Task: estimate the r2SCAN+rVV10 result for the (101) surface plane of tetragonal Y4AgZn [P4/mmm] (10.2 Å film).
Answer: density of states within about 0.2 eV of the Fermi level 1.332 states/eV per atom

Task: estimate the PET-OMat-S (machine-learned potential) result for a neutral missing calcium atom in hexagonal CaCuSb [P6_3/mmc] (24-atom cell, from the pure elements).
Answer: formation energy 2.8 eV